Computed values

r²SCAN gives HfZrTiN3 (P3m1) an electronic density of states near the Fermi level (within about 0.4 eV) of 0.332 states/eV per atom.